Computed values

Within scalar-relativistic ωB97M-V, the In + Sb system (two neutral atoms in free space) (state: lowest found, energy reference: free atoms) (remark: not checked against measurements) is found to have an E_int at R = 0.35 Å of 9277.1 eV, an E_int at R = 0.4 Å of 6456.2 eV, an E_int at R = 0.45 Å of 4694.7 eV, an E_int at R = 0.5 Å of 3494.6 eV, an E_int at R = 0.6 Å of 1987.1 eV and an E_int at R = 0.7 Å of 1154.9 eV.
the K + Ni system (two neutral atoms in free space) (state: lowest found, energy reference: free atoms) was studied in scalar-relativistic PBE0 (remark: not checked against measurements), where its E_int at R = 0.2 Å equals 9991.8 eV, its E_int at R = 0.25 Å equals 6191.0 eV, its E_int at R = 0.3 Å equals 3978.5 eV, its E_int at R = 0.35 Å equals 2667.3 eV, its E_int at R = 0.4 Å equals 1868.5 eV and its E_int at R = 0.45 Å equals 1361.2 eV.
the Si + P system (two neutral atoms in free space) (state: lowest found, energy reference: free atoms) was studied in scalar-relativistic Hartree-Fock (remark: not checked against measurements), where its E_int at R = 0.4 Å equals 1037.7 eV, its E_int at R = 0.45 Å equals 785.6 eV, its E_int at R = 0.5 Å equals 578.7 eV, its E_int at R = 0.6 Å equals 328.6 eV, its E_int at R = 0.7 Å equals 199.7 eV and its E_int at R = 0.8 Å equals 128.6 eV.
the Mn + Sn system (two neutral atoms in free space) (state: lowest found, energy reference: free atoms) was studied in scalar-relativistic PBE0 (remark: not checked against measurements), where its E_int at R = 0.3 Å equals 7987.7 eV, its E_int at R = 0.35 Å equals 5384.2 eV, its E_int at R = 0.4 Å equals 3765.2 eV, its E_int at R = 0.45 Å equals 2722.5 eV, its E_int at R = 0.5 Å equals 1998.5 eV and its E_int at R = 0.6 Å equals 1070.2 eV.
Within scalar-relativistic MP2, the S + Mo system (two neutral atoms in free space) (state: lowest found, energy reference: free atoms) (remark: not checked against measurements; less sure, as one determinant describes the pair poorly) is found to have an E_int at R = 1.8 Å of -1.995 eV.
the Mg + Hg system (two neutral atoms in free space) (state: lowest found, energy reference: free atoms) was studied in scalar-relativistic CCSD(T) (remark: not checked against measurements), where its E_int at R = 1.2 Å equals 55.22 eV, its E_int at R = 1.3 Å equals 37.19 eV, its E_int at R = 1.4 Å equals 25.45 eV, its E_int at R = 1.5 Å equals 17.67 eV, its E_int at R = 1.6 Å equals 12.41 eV and its E_int at R = 1.8 Å equals 6.270 eV.
the Sr + La system (two neutral atoms in free space) (state: lowest found, energy reference: free atoms) was studied in scalar-relativistic Hartree-Fock (remark: not checked against measurements), where its E_int at R = 2.4 Å equals 3.057 eV, its E_int at R = 2.6 Å equals 1.746 eV, its E_int at R = 2.8 Å equals 1.010 eV and its E_int at R = 3 Å equals 0.549 eV.
the Br + Te system (two neutral atoms in free space) (state: lowest found, energy reference: free atoms) was studied in scalar-relativistic CCSD(T) (remark: not checked against measurements), where its E_int at R = 1.2 Å equals 97.98 eV, its E_int at R = 1.3 Å equals 66.18 eV, its E_int at R = 1.4 Å equals 44.25 eV, its E_int at R = 1.5 Å equals 29.00 eV, its E_int at R = 1.6 Å equals 18.41 eV and its E_int at R = 1.8 Å equals 6.171 eV.